Calculated properties

r2SCAN+rVV10 run on HfO2:Se in the polar Pca21 orthorhombic phase, 1.56% anion-site substitution, supercell of Hf32O63Se, σ_ij = 0 for all components (remark: not checked against measurements) finished: a-axis length = 5.253 angstrom, b-axis lattice constant = 5.043 angstrom, c lattice parameter = 5.055 angstrom
DFT-LDA run on perovskite BaZrO3 with 1 In for Zr and 1 Nb for Zr in 8 formula units, lowest arrangement found, stress-free, space group P-1, pseudocubic axes a ≤ b ≤ c (remark: not checked against measurements; its symmetry isn't settled) finished: unit-cell dimension a = 4.125 angstrom, b-axis length = 4.136 angstrom, unit cell parameter c = 4.145 angstrom, unit-cell volume per formula unit (V/Z) = 70.72 Å^3, mean bridging-anion bond angle between neighbouring octahedra = 171.8 degrees, maximum lattice angle deviation from 90° = 0.1 degrees
r2SCAN+rVV10 run on rock salt GaN with Zn on 4.17% of the cation sites and Sn on 4.17% of the cation sites, stress-free, one quasi-random Ga44Zn2Sn2N48 cell (remark: not checked against measurements) finished: a-axis length = 4.233 angstrom
r2SCAN+rVV10 run on zinc blende ZnO co-doped with 4.17% Na and 4.17% Ga on the cation sites, zero external stress, random alloy modelled by one Zn44Na2Ga2O48 SQS (remark: not checked against measurements) finished: a-axis length = 4.553 angstrom